Computed values

La1 Rh1 Si2 (space group #15), point defect Ba_La, substitution level 1/8 by r2SCAN meta-GGA -> density of states N(E) averaged over approximately E_F ± 0.4 eV 0.512 states/eV per atom